DFT results

WC predicts that sodium replacing aluminum (site 2 of 2) in D022 niobium trialuminide (6.67% Na) has a density of states within about 0.4 eV of the Fermi level of 0.373 states/eV per atom. DFT (LDA) gives neutral strontium on the calcium site (next to 3 Ca, 1 Sr and 12 Zn) in intermetallic SrCa$_{3}$Zn$_{8}$ (P3m1) (36-atom cell, from the pure elements) (remark: doubtful: it includes the strain energy of another functional's geometry) a formation energy of 0.19 eV. DFT (r2SCAN) gives titanium replacing calcium (next to 6 As and 6 Cu) in calcium copper nickel arsenide (Ca$_{3}$Cu$_{2}$Ni$_{2}$As$_{4}$) (P-3m1) (1 in 9) a substitution energy of 2.13 eV. MVS predicts that neutral nitrogen on the silver site in AgCN$_{4}$H$_{4}$ (P-1) (40-atom cell) has a net spin moment of the cell of 2.006 μB. PET-OMat-S (machine-learned potential) predicts that neutral zinc on the aluminum site in magnesium zinc aluminum germanide (Mg$_{3}$ZnAl$_{3}$Ge$_{2}$) (P31m) (27-atom cell, from the pure elements) has a formation energy of -0.13 eV. hybrid DFT (HSE06) gives Al substituting for Ga in GaN (P42/mnm) (1 in 16) a lattice constant a of 5.457 Å, a lattice constant c of 3.177 Å, a mean distance from the doped site to its 4 nearest neighbours of 1.895 Å and a change in volume per atom of -0.593 %. DFT-PBEsol gives the intermetallic Ag$_{4}$ZnIn$_{2}$ (001) surface (C2/m) (14.6 Å film) a work function of 4.07 eV. PET-OMat-S (machine-learned potential) gives intermetallic PtAgCu$_{5}$Al (R3m) a volume of 13.4 Å³/atom.